Simulation summary

| formula | case | functional | remark | result |
|---|---|---|---|---|
| amorphous In-Zn oxide (In:Zn = 1:2) | In atom (bonded to 4 O and 1 H; to 5 O without the defect; 1.93 Å from the defect) at an O vacancy holding two H (charge 0; as two H on metals; the missing O was bonded to 2 In and 2 Zn; nearest metals Zn at 1.9 Å, In at 2.1 Å, In at 2.2 Å, Zn at 3.0 Å and Zn at 3.3 Å) | HSE06 on r²SCAN geometries | such values missed their lab check, which had only other elements; a learned potential made the glass | C_Q(¹¹⁵In) 298 MHz |
| non-crystalline In₂O₃ | In atom (bonded to 5 O; 2.94 Å from the defect) at interstitial H (charge +1; as a hydroxyl; nearest metals In at 2.6 Å, In at 2.7 Å, In at 2.8 Å, In at 2.9 Å and In at 3.1 Å) | r²SCAN | such values missed their lab check, which had only other elements; a learned potential made the glass | C_Q(¹¹⁵In) 263 MHz; quadrupole asymmetry parameter η 0.07 |
| amorphous In-Ga-Zn oxide (In:Ga:Zn = 5:1:6) | In atom (bonded to 6 O; to 5 O without the defect; 3.78 Å from the defect) at an O vacancy holding one H (charge -1; as H on metal; the missing O was bonded to 3 In; nearest metals In at 1.9 Å, In at 2.2 Å, In at 2.4 Å, In at 2.5 Å and Ga at 3.6 Å) | r²SCAN | such values missed their lab check, which had only other elements; a learned potential made the glass; it may ionize in a larger cell; metals trap two of the electrons, and in HSE06 such forms are almost never as stable as charge +1; includes a lasting rearrangement of the glass | C_Q(¹¹⁵In) -125 MHz; quadrupole asymmetry parameter η 0.86 |
| underdense amorphous InGaZnO₄ of density 5.24 g/cm³ | In atom (bonded to 6 O; 3.11 Å from the defect) at interstitial H (charge -1; as H on metal; nearest metals Zn at 1.6 Å, Zn at 1.7 Å, Ga at 3.0 Å, In at 3.1 Å and Zn at 3.1 Å) | r²SCAN | such values missed their lab check, which had only other elements; a learned potential made the glass; usually not the lowest form at this charge; includes a lasting rearrangement of the glass; the sign means little, as η is near 1 | C_Q(¹¹⁵In) 212 MHz; quadrupole asymmetry parameter η 0.92 |